NaLiSe (#67) / GGA-PBEsol / E$_{form}$: -0.99 eV/atom
C$_{2}$H$_{7}$NS (#9), external pressure of 4.5 GPa / r2SCAN+D3(BJ) (remark: doubtful: two programs disagree under rVV10) / electron effective mass: 1.04 m_0
Sr$_{2}$SnPbO$_{6}$ (#12) / r²SCAN / ⟨d$_{NN}$⟩ (Pb site, 6-fold coordination): 2.167 Å
Se$_{2}$S (#4) / r2SCAN+D3(BJ) / cell parameter along the c axis: 4.757 Å / ρ$_{calc}$: 3.907 g/cm^3 / mean NN distance: 2.219 Å / conventional unit cell angle β: 90.62 deg / shortest Se nearest-neighbour distance: 2.217 Å / distance from selenium to the furthest atom in its first coordination sphere: 2.378 Å
La$_{5}$P$_{4}$Sb (#12), (001) biaxial strain, ε = -1% / GGA-PBEsol / elastic strain energy: 2.582 meV per atom / ⟨σ$_{∥}$⟩ (tension positive): -1.424 GPa
Au$_{4}$InSb$_{3}$ (#65), (010) biaxial strain, ε = +0.75% / BEEF-vdW / calculated band gap: 0.00 eV
Co$_{4}$PtRh$_{3}$ (#160) / GGA-PBEsol / electronic density of states near the Fermi level (within about 0.2 eV): 1.244 states/eV per atom / spin polarisation in the vicinity of the Fermi level: -17.11 % / maximum local spin moment: 1.804 μB
Au$_{2}$CuPbTe$_{4}$ (#121) / vdW-DF2 (remark: doubtful: it includes the strain energy of another functional's geometry) / E$_{form}$: 0.13 eV/atom